First-principles data

| formula | symmetry | case | theory | remark | result |
|---|---|---|---|---|---|
| gas-phase adduct of WCl<sub>5</sub> with PH<sub>3</sub> preceding protonolysis to W(PH<sub>2</sub>)Cl<sub>4</sub> and HCl | - | spin multiplicity 2 | PBE0-D3(BJ)//ωB97X-D3(BJ) | not checked against measurements; strong spin-orbit coupling is left out | enthalpy at 298 K relative to the separated reactants -78.4 kJ/mol |
| bare Pt(111) | - | F atom (bonded to Pt of the surface) of the adsorbed product of the step WF6 → WF5* + F*, coverage 0.94 per nm² | PBEsol ΔSCF on r2SCAN+rVV10 geometries | its lab check passed, but had no case like this; the program warned about the relaxation's electronic state; the product may have lower forms | core-level F 1s binding energy (from the Fermi level, calibrated to one measured line) 681.45 eV |
| amorphous Al<sub>2</sub>O<sub>3</sub> film on amorphous InGa<sub>3</sub>Zn<sub>2</sub>O<sub>8</sub> | - | O atom (bonded to 1 O at 1.46 Å and 2 Al at 1.87 to 1.90 Å; bonded to the added O; 3.4 Å into the amorphous Al2O3 from the interface) at interstitial O (charge 0; 2.9 Å into the amorphous Al2O3 from the interface) in a stack | PBEsol ΔSCF on HSE06 geometries | atoms' shifts narrowly missed their lab check; one small model of the interface; includes a wider rearrangement of the stack; a final state kept from drawing electrons into an empty level | core-level O 1s binding-energy shift (relative to the mean line inside the amorphous Al2O3 without the defect) 1.95 eV; initial-state part of the O 1s shift (relative to the mean line inside the amorphous Al2O3 without the defect) 2.40 eV; final-state (screening) part of the O 1s shift (relative to the mean line inside the amorphous Al2O3 without the defect) -0.45 eV |
| the aqueous cleavage of the Ge-Si bond of GeH3-SiH3 (a cluster model of SiGe) by OH⁻ with N(CH3)4⁺ | - | 3 further explicit waters, etchant at 1 mol/L, its parts already together, direct path with no adduct | LC-ωPBE-D3(BJ)/SMD//B3LYP-D4 | this method missed its lab check; the change with temperature is unreliable; ωB97M-V's barriers for Ge and SiGe are far above those from measured etch rates | log10 of the Eyring rate per bond in s⁻¹ (80 °C, 1 mol/L of preassociated etchant) -5.8 |
| otherwise H-saturated diamond(001)-2×1 slab | - | reaction F* + H* → HF(g) (recombinative desorption) at the two atoms of one dimer (C-F and C-H), cell cross-section 1.01 nm² parallel to the surface | r2SCAN+rVV10 | not checked against measurements | reaction energy (to the separated products) 3.18 eV; reaction energy (to the adsorbed products, before desorption) 2.69 eV; desorption energy of the gaseous product 0.49 eV |
| amorphous indium gallium zinc oxide with an atomic ratio of In:Ga:Zn = 1:4:1 | - | metal with a share of the trapped electrons at an O vacancy holding one H (charge -1; with two electrons trapped on metals) | r²SCAN | such values missed their lab check, which had only other elements; a learned potential made the glass; some sites may ionize in a larger cell; some sites include a lasting rearrangement of the glass; most sites are probably less stable than at charge +1 | size of the quadrupole coupling C_Q of ¹¹⁵In (mean over 11 sites where that is In) 262 MHz; size of the quadrupole coupling C_Q of ¹¹⁵In (lowest of 11 sites where that is In) 89 MHz; size of the quadrupole coupling C_Q of ¹¹⁵In (highest of 11 sites where that is In) 511 MHz; scatter (1σ) of the size of the quadrupole coupling C_Q of ¹¹⁵In (over 11 sites where that is In) 120 MHz; size of the quadrupole coupling C_Q of ¹¹⁵In (mean over the 5 sites where it's bonded to 4 O) 287 MHz; size of the quadrupole coupling C_Q of ¹¹⁵In (mean over the 3 sites where it's bonded to 5 O) 203 MHz |
| bare Ir(111) | - | ordered monolayer of the thiol C10H5F17S (R-SH → RS* + ½ H2, R = 1H,1H,2H,2H-perfluorodecyl), 2.62 molecules per nm², 1 per cell | r2SCAN+rVV10 on rev-vdW-DF2 geometries | this kind of calculation missed its lab check; such changes were mostly too negative | change in work function on coating -0.56 eV |
| the gas-phase dissociative ionization e⁻ + As(NEt2)2(OH) → As(NEt2)2 + OH⁺ + 2 e⁻ | - | - | ωB97M-V//ωB97X-D3(BJ) | not checked against measurements | thermochemical threshold energy at 0 K 16.61 eV |
| initially bare monoclinic HfO2(-111), after adding 5.3 HF per nm² | - | one impact of a neutral 25 eV Ar atom, incidence ⊥ surface, H 1.68 Å off the incident axis at depth 0.8 Å, O 1.51 Å off it at depth 1.7 Å, slab T = 0 K, depth from the top host atom (+ below, − above) | r2SCAN molecular dynamics | the total energy wasn't well conserved; one trajectory, not a mean | kinetic energy of the slab (at 1.2 fs) 0.00 eV; kinetic energy of the slab (at 7.1 fs) 0.00 eV; kinetic energy of the slab (at 13 fs) 0.00 eV; kinetic energy of the slab (at 18.9 fs) 0.11 eV; kinetic energy of the slab (at 26.2 fs) 1.24 eV; kinetic energy of the slab (at 31.7 fs) 5.11 eV |
| the reaction Si2Cl6* → SiCl2SiCl3* + Cl* on Si-terminated CoSi2(111) precovered with 3.6 CO per nm² | - | 1.12 nm² cell | rev-vdW-DF2 | - | Si-Cl distance in the transition state (breaking bond) 2.47 Å; magnitude of the transition state's imaginary frequency (rigid slab) 132 cm-1; net Bader charge on the adsorbate in the transition state -0.33 e; zero-point correction to the forward barrier -0.03 eV |
| clean (10-10)-oriented GaN surface | - | C atom (bonded to 2 H, C and Al; one of 2 alike) of intact adsorbed AlEt3, adsorbed at an areal density of 1.01/nm² | HSE06 ΔSCF on r2SCAN+rVV10 geometries | its lab check passed, but had no case like this; at best metastable, as a reacted form is lower | core-level C 1s binding energy (from the vacuum level of the adsorbate-free surface, calibrated to one measured line) 288.54 eV |
| pseudomorphic Al0.25Ga0.75N on GaN(0001) | - | Ga atom (bonded to 3 N at 1.97 to 2.08 Å and 1 Ga at 2.67 Å; 1.8 Å from the defect's centre; 3.5 Å into the GaN from the interface at the Ga face (0001) of GaN) at an N vacancy (charge -1; 4.2 Å into the GaN from the interface at the Ga face (0001) of GaN) in a stack | HSE06 ΔSCF | atoms' shifts narrowly missed their lab check; one small model of the interface; the alloy is an ordered stand-in | core-level Ga 2p binding-energy shift (relative to the mean line inside the GaN without the defect) -0.83 eV |
| decomposition HCOOH* → HCO* + OH* at 1.8 (EtCp) nm⁻² precoverage on Ru(10-15) | - | 1.69 nm² of surface per periodic cell | RPBE//rev-vdW-DF2 | not checked against measurements; an adsorbed state may be short-lived | reaction energy (each species adsorbed separately) -0.63 eV |
| tetragonal (P42/nmc) ZrO<sub>2</sub> co-doped with 9.38 at.% Sc and 9.38 at.% V (cation basis) | - | fully relaxed, single Zr<sub>26</sub>Sc<sub>3</sub>V<sub>3</sub>O<sub>64</sub> SQS | GGA-PBEsol | the same calculation in r2SCAN+rVV10 missed its lab check | energy relative to the polar Pca21 phase -25.5 meV per formula unit |
| tetragonal O4 Si1 Zr1 | I4<sub>1</sub>/amd, tetragonal | phosphorus on the silicon site, μ<sub>tot</sub>(q = +1) = 0 μB, μ<sub>tot</sub>(q = 0) = 1 μB | HISS | one charge is never the lowest (negative U); the carrier changes its orbital on the way; from an extrapolated curve; such barriers missed their lab check, and real ones can be far lower | classical capture barrier from the configuration-coordinate curves (electron capture at charge +1) 0.00 eV |
| amorphous indium gallium zinc oxide with an atomic ratio of In:Ga:Zn = 2:1:2 | - | H atom (of a hydroxyl; nearest O at 0.970 and 2.47 Å; its O has In at 2.12 Å (which has 6 O), In at 2.17 Å (5 O)) at interstitial H (charge -1; as a hydroxyl; nearest metals In at 2.6 Å, In at 2.6 Å, Zn at 2.8 Å, In at 2.9 Å and Zn at 3.1 Å) | r²SCAN | such values missed their lab check, which had only other elements; a learned potential made the glass; it may ionize in a larger cell; metals trap two of the electrons, and in HSE06 such forms are almost never as stable as charge +1 | quadrupole coupling C_Q of ²H 0.289 MHz; field-gradient asymmetry η 0.05 |